In$_{4}$Sb$_{3}$As (space group P$\bar{4}$3m) was studied in G0W0 from HSE06 with spin-orbit coupling, where its signed inversion gap at the G0W0 level (negative when bands are inverted) equals 0.05 eV, its class margin from G₀W₀ quasiparticle energies equals 0.05 eV and its lasting inversion energy from one-shot GW equals 0.05 eV.
Ge$_{3}$As$_{4}$ (space group P$\bar{4}$3m) was studied in G0W0 from HSE06 with spin-orbit coupling, where its signed inversion gap at the G0W0 level (negative when bands are inverted) equals 1.03 eV, its class margin from G₀W₀ quasiparticle energies equals 1.03 eV and its lasting inversion energy from one-shot GW equals 1.03 eV.